Simulation summary

crystal	space group	theory	result
triclinic C13H12N4O2	P-1	r2SCAN+rVV10	average QTAIM atomic volume of C 9.4 Å^3; average QTAIM atomic volume of H 5.6 Å^3; average QTAIM atomic volume of O 16.0 Å^3; average QTAIM atomic volume of N 16.2 Å^3
orthorhombic ordered RbI0.25Br0.5Cl0.25	Imma	r2SCAN+rVV10	average QTAIM atomic volume of Rb 29.9 Å^3; average QTAIM atomic volume of I 59.8 Å^3; average QTAIM atomic volume of Br 49.4 Å^3; average QTAIM atomic volume of Cl 43.6 Å^3
Ca2Au4ZnGe3	P-4m2	DFT-r2SCAN	average QTAIM atomic volume of Ca 14.5 Å^3; average QTAIM atomic volume of Au 25.4 Å^3; average QTAIM atomic volume of Zn 15.1 Å^3; average QTAIM atomic volume of Ge 18.9 Å^3
trigonal LiGeSbTe3	P3m1	r2SCAN+rVV10	average QTAIM atomic volume of Li 4.2 Å^3; average QTAIM atomic volume of Ge 20.5 Å^3; average QTAIM atomic volume of Sb 24.8 Å^3; average QTAIM atomic volume of Te 38.8 Å^3